Simulation summary

compound & symmetry & theory & result \\
\hline
ZrPd$_{5}$As & P4/mmm, No. 123 & r2SCAN meta-GGA & imaginary part of the dielectric constant due to interband transitions at 3 eV 13; imaginary part of the dielectric constant due to interband transitions at 5 eV 10 \\
SrPdCu$_{2}$Ga & Imm2, No. 44 & r2SCAN meta-GGA & plasma frequency ω$_{p}$ 5.00 eV; v$_{F}$,rms 6.02 ×10⁵ m/s; λ × ρ$_{0}$ 12.9 ×10⁻¹⁶ Ω m²; minimum plasma energy ħω_p 3.88 eV; maximum plasma frequency 5.70 eV; ρ × λ (best axis) 10.3 ×10⁻¹⁶ Ω m² \\
CeNi$_{5}$B$_{2}$ & Immm, No. 71 & r2SCAN meta-GGA & average volume per atom 11 Å³ per atom \\
Rb$_{2}$MgU$_{2}$Se$_{6}$ & C2/m, No. 12 & r²SCAN+rVV10 & formation energy -1.5 eV/atom \\
CeRhGe$_{3}$ & I4mm, No. 107 & r2SCAN meta-GGA & plasma frequency ω$_{p}$ 2.97 eV; v$_{F}$,rms 4.46 ×10⁵ m/s; λ × ρ$_{0}$ 26.5 ×10⁻¹⁶ Ω m²; minimum plasma energy ħω_p 2.77 eV; maximum plasma frequency 3.34 eV; ρ × λ (best axis) 21.1 ×10⁻¹⁶ Ω m² \\
HgPuH2Cl8 & P-1 & r²SCAN+rVV10 & μ_0M_s 0.16 T \\
BaMgIrO$_{6}$ & P312, No. 149 & r2SCAN meta-GGA & energy above the convex hull 162 meV per atom; E$_{coh}$ 4.73 eV/atom; calculated density 5.55 g/cm³; spin-orbit-corrected formation energy per atom -1.638 eV/atom \\
Ca$_{2}$Pd$_{2}$In & C2/c, No. 15 & r2SCAN meta-GGA & stiffness coefficient c$_{11}$ 102 GPa; stiffness coefficient c$_{12}$ 42.2 GPa; stiffness coefficient c$_{13}$ 55.0 GPa; stiffness coefficient c$_{22}$ 91.8 GPa; stiffness coefficient c$_{23}$ 45.3 GPa; stiffness coefficient c$_{33}$ 100 GPa \\
Na$_{2}$ZrGe$_{2}$O$_{7}$ & P-1, No. 2 & r2SCAN meta-GGA & occupation n_2p per O atom 5.0; normalized first moment of the occupied O 2p projected density of states about the VBM -1.91 eV \\
KMn8O16 & P-1 & r²SCAN+U & μ_0M_s 0.55 T; electron spin polarisation at ε$_{F}$ 100 % \\
Li$_{4}$AgI$_{5}$ & P3m1, No. 156 & r²SCAN+rVV10 & average Li Bader charge 0.89 e; average Ag Bader charge 0.34 e; average I Bader charge -0.78 e \\
Y3AgS & Pnma & r²SCAN+rVV10 & Bader volume averaged over Y sites 20.0 Å^3; Bader volume averaged over Ag sites 39.4 Å^3; Bader volume averaged over S sites 26.9 Å^3 \\